Computed values

compound, theory, remark, result
reaction TiCp2* → Ti(Cp)* + (Cp)* on Al-terminated Al3Ti(110), r2SCAN+rVV10//rev-vdW-DF2, the same calculation in rev-vdW-DF2 missed its lab check; a bond is so stretched that an adsorbate may be little more than its pieces, activation barrier from the adsorbed reactant 0.03 eV
"cleavage of bromine from surface-bound SiH3Br, with SiH3 and Br both staying adsorbed, on Mo3Si(110) terminated by silicon", r2SCAN+rVV10//rev-vdW-DF2, the same calculation in rev-vdW-DF2 missed its lab check; it probably has a faster way to split, activation barrier from the adsorbed reactant 0.13 eV; energy of the transition state relative to the gas-phase reactant -1.62 eV